According to DFT-LDA, a slab model of the (110) surface of MoNi2Zn (≈7-Å-thick layer) has an electronic density of states near the Fermi level (within about 0.2 eV) of 0.712 states/eV per atom.
According to DFT-LDA, a freestanding sheet of ZrSnSSe3 [Pmn21] (2 layers thick) has an electronic density of states near the Fermi level (within about 0.2 eV) of 0.208 states/eV per atom.